Calculated properties

When a (010)-oriented Ag$_{3}$Cu$_{4}$ surface (Cm, monoclinic) (4.1 Å film) is calculated with HSE06, the work function φ is 4.1 eV.
When a (010)-oriented Hf$_{3}$Pd$_{2}$NiGaAl$_{2}$ surface (Amm2, orthorhombic) (6.1 Å film) is calculated with r²SCAN+rVV10, the work function φ is 4.1 eV.